Simulation summary

* polar o-phase (Pca21) HfO2 (110) film with 8 layers of metal ions and vacuum on both sides, P ∥ c, 1 × (O → NH) per face, 36 Å² cell: r2SCAN+rVV10 (remark: not checked against measurements) average bond length of surface NH bridging 3 metal atoms 2.25 Å, mean QTAIM charge of surface NH with 3 nearest-neighbour cations -1.20 e, mean bond length of surface oxygen with 2 cation neighbours 2.01 Å, average Bader charge of 2-fold coordinated surface O -1.27 e, mean bond length of surface oxygen with 3 cation neighbours 2.08 Å, average Bader charge of 3-fold coordinated surface O -1.31 e